r²SCAN run on monoclinic HfO2, space group P21/c, with Ca on 3.12% and W on 3.12% of cation sites, zero external stress, random alloy modelled by one Hf30CaWO64 SQS (remark: not checked against measurements) finished: energy relative to the polar o-phase (Pca2_1) = -54.8 meV per formula unit
LAK on r2SCAN geometries run on a-Ga-Zn-O (cation ratio Ga:Zn = 1:5), Zn atom (bonded to 3 O and 1 H; to 4 O without the defect; 1.93 Å from the defect) at an O vacancy holding one H (charge +1; as H on metal; the missing O was bonded to 1 Ga and 3 Zn; nearest metals Ga at 1.8 Å, Zn at 2.0 Å, Zn at 2.5 Å, Zn at 2.7 Å and Ga at 3.2 Å) (remark: such values missed their lab check; a learned potential made the glass) finished: ⁶⁷Zn quadrupole coupling C_Q (eQV_zz/h) = -38.2 MHz
rev-vdW-DF2//r2SCAN+rVV10 run on fluorinated TiO2(anatase)(001), 4.7 nm⁻² terminal F, loaded with 6.2 nm⁻² HF, removal of one surface atom as TiF4(g), surface area of 1.28 nm² per cell (remark: not checked against measurements; a rebuilt layer, which a real surface needn't reach; an upper bound) finished: E_rem, lowest value among the sites found, any ligands sourced from the surface = 2.11 eV
r2SCAN ΔSCF on HSE06 geometries run on amorphous SiO2 on amorphous InGaZnO4 (model 2), O atom (bonded to 1 Si at 1.58 Å and 1 In at 2.05 Å with an angle of 130°; 2.7 Å from the defect's centre; 1.7 Å into the amorphous SiO2 from the interface) at an O vacancy with added 2 F (charge 0; at the interface) in a stack (remark: atoms' shifts narrowly missed their lab check; one small model of the interface; includes this model's interface dipole) finished: O 1s BE shift (reference: mean peak position inside the amorphous InGaZnO4, defect absent) = -0.52 eV
rev-vdW-DF2 run on Ni(acac)2 adsorbed on Ni/Si-terminated NiSi(111) precovered with 7.8 Ni per nm², 1.54 nm² cell, acac: acetylacetonate finished: net Bader charge of the adsorbate = -0.24 e, change in work function due to adsorption = -0.92 eV, highest harmonic wavenumber of the adsorbate = 3084 cm^-1
HSE06-D3(BJ)//r2SCAN+rVV10 run on NiF2(110), reaction Ni* + 2 F* + Ga(NMe2)3(g) → Ni vacancy + NiF(NMe2)(g) + GaF(NMe2)2(g) at a top Ni atom (originally bonded to 5 F), surface area of 1.20 nm² per cell (remark: r2SCAN+rVV10 missed its lab check on which materials etch) finished: overall reaction energy per atom removed = 4.71 eV
harmonic transition-state theory on RPBE//rev-vdW-DF2 run on reaction of Al(CH3CH(CH2)CH3)3F* with RuF4* to give Al(CH3CH(CH2)CH3)2F* and Ru(CH3CH(CH2)CH3)F4* on the Al/Ru-terminated (110) surface of RuAl (remark: the barrier may be too low, as DFT didn't follow the whole path) finished: log10 of the forward rate constant in site⁻¹ s⁻¹ at 200 °C and unit coverages = 5.0, log10 of the forward rate constant in site⁻¹ s⁻¹ at 300 °C and unit coverages = 6.5, log10 of the forward rate constant in site⁻¹ s⁻¹ at 400 °C and unit coverages = 7.5, log10 of the reverse rate coefficient in s⁻¹ per surface site at 300 °C, for unit coverages of the reacting species = -2.1
DD-r2SCAN run on monoclinic HfO2, vacancy–S defect pair (Va_O–S_O), 3-fold Hf-coordinated O site (mean distance 2.08 Å) and 3-fold Hf-coordinated O site (mean distance 2.08 Å), total magnetic moment 1 μB for q = +3 and 0 μB for q = +2, metastable configuration for q = +2 (remark: it has rearranged away from the named sites; one charge is never the lowest (negative U); such values missed their lab check) finished: vertical photoluminescence energy for electron capture at charge +3 = 3.73 eV, vertical optical transition energy for electron ionization at q = +2 = 6.11 eV
RPBE ΔSCF on r2SCAN+rVV10 geometries run on bare C54-TiSi2(001), C atom (bonded to 3 H and N; C-N 1.46 Å; one of 5 alike) of intact adsorbed SiH(NMe2)3, coverage 0.64 per nm² (remark: its lab check passed, but had no case like this; the thin slab distorts; the surface is metastable, as it has a lower form; the hole is probably overscreened in this small cell) finished: EB(C 1s) (EF = 0, calibrated to one experimental line) = 286.42 eV
optB88-vdW//rev-vdW-DF2 run on SiBr3N(CH3)2 adsorbate on the Si termination of HfSi(210) (axis convention b < c < a) (remark: the same calculation in rev-vdW-DF2 missed its lab check) finished: adsorbate binding energy (negative = attractive) = -1.23 eV, ΔE_form against gas-phase CH4, NH3, SiH4, HBr and H2 = -2.30 eV
ωB97X-D3(BJ) run on gas-phase addition of CH3OH to Nb((CH3)3CN)(N(CH3)2)3 to give Nb((CH3)3CNH)(N(CH3)2)3(CH3O) (with CH3OH as the second reactant) finished: H–O distance in the product (broken bond) = 3.71 Å, H–O Mayer bond order in the product (broken bond) = 0.00, length of the newly formed Nb–O bond in the product = 1.92 Å, Mayer bond order (MBO) of the newly formed Nb–O bond in the product = 0.82, length of the newly formed H–N bond in the product = 1.01 Å, Mayer bond order (MBO) of the newly formed H–N bond in the product = 0.92
optB88-vdW//rev-vdW-DF2 run on SiHCH3* → SiCH3* + H* on Si/Ti-terminated Ti5Si3(0001) (remark: the same calculation in rev-vdW-DF2 missed its lab check; the program warned about an electronic state; the barrier may be too low, as DFT didn't follow the whole path) finished: activation energy from the adsorbed reactant = 0.38 eV
r2SCAN on HSE06 geometries run on InGaZnO4 (P2/m), W on In's site next to Zn on Ga's site, Ga and Zn ordered in rows, charge 0, spin 1, on the In site with 6 O at a mean 2.19 Å, about Cs symmetry, nucleus: W with 6 O at 2.02 to 2.14 Å, part of the defect and with the most spin (remark: transition-metal guests' couplings missed their lab check; sensitive to the k-mesh; rough, as it's sensitive to the k-mesh; the orbital term is left out, and may be large; the isotropic part lacks core polarization; in a test radical the isotropic part was over 25% off the all-electron value) finished: dipolar hyperfine constant T(¹⁸³W) (A∥ = A_iso + 2T) = 13.8 MHz
DD-r2SCAN run on baddeleyite (ZrO2), C interstitial defect, M_tot = 0 μ_B at q = 0, M_tot = 1 μ_B at q = -1, metastable state at q = 0 (remark: one charge is never the lowest (negative U); a lower electronic state was found; such barriers missed their lab check, and real ones can be far lower) finished: Eb,n (classical, CC diagram, q = 0 before capture) = 0.08 eV, Marcus barrier for conduction-band electron capture by the 0 charge state = 0.04 eV
r2SCAN+rVV10 run on clean beta-phase Si3N4(10-10) substrate after WF6 adsorption, intact molecule, surface coverage 0.76 nm^-2 (remark: the gap nearly closes, so it's sensitive to the cell and method; at best metastable, as a reacted form is lower in r2SCAN+rVV10; a bond of the surface opens) finished: E_ads,nl (nonlocal dispersion part of the adsorption energy) = -0.24 eV
RPBE//rev-vdW-DF2 run on NH2NH adsorbed on Ru(10-15) precovered with 1.2 chd per nm², 1.69 nm² cell, chd: 1,3-cyclohexadiene (remark: the same calculation in rev-vdW-DF2 missed its lab check on clean surfaces) finished: formation energy with NH3(g) and H2(g) as reference states = 1.11 eV